Calculated properties

HSE06 ΔSCF on r²SCAN geometries run on low quartz (SiO2), S_O-Mg_Si complex, charge -2, atom: Mg with 3 O at 1.86 to 1.89 Å and 1 S at 2.37 Å, part of the defect (remark: such values missed their lab check, which had only other elements; the frozen core may make Mg's shifts 10 to 20% too large) finished: Mg 2p XPS chemical shift vs. Mg on the Si site (q = -2) = 0.31 eV
r²SCAN ΔSCF run on MgO in Fm-3m, H_i-N_O complex, charge 0, atom: Mg with 1 H at 1.86 Å, 5 O at 2.02 to 2.16 Å and 1 N at 2.21 Å, 1.9 Å from the defect (remark: such values missed their lab check, which had only other elements; the frozen core may make Mg's shifts 10 to 20% too large) finished: ΔBE(Mg 2p) vs. defect-free bulk = -0.01 eV, initial-state contribution to the Mg 2p core-level shift relative to the perfect crystal = 0.07 eV, final-state contribution to the Mg 2p core-level shift relative to the perfect crystal = -0.08 eV